Calculated properties

Formula	Space group	Case	Functional	Result
PbSnO2	P4mm	two-dimensional structure, 2 layers	HSE06@PBE	theoretical bandgap energy 2.06 eV
niobium diphosphide	C2/m	-	DFT-PBEsol	a 8.819 Å; unit-cell parameter b 3.242 Å; unit cell dimension c 7.488 Å
Sn2SiGeO8	Immm	-	MACE-MPA-0 (machine-learned potential)	mean atomic volume 10.7 Å³/atom
Y2Sc3N5	I4/mmm	(110) slab, 4.7 Å film	PET-OMat-S (machine-learned potential)	surface energy 0.94 J m-2